Simulation summary

At the HSE level, Al on Hf's site next to a vacancy of O in HfO2 in Pca21 (charge 0, spin 1/2, on the O site with 4 Hf at a mean 2.18 Å, about C1 symmetry, nucleus: Hf with 6 O at 2.03 to 2.21 Å, with the most spin) (remark: hardly checked against measurements for such a metal; the electron may be partly the host's own; the orbital term is left out, and may be large; the isotropic part lacks core polarization) shows an isotropic ¹⁷⁷Hf hyperfine coupling a of 148 MHz and an axial ¹⁷⁷Hf hyperfine coupling b (A∥ = a + 2b) of 11.2 MHz.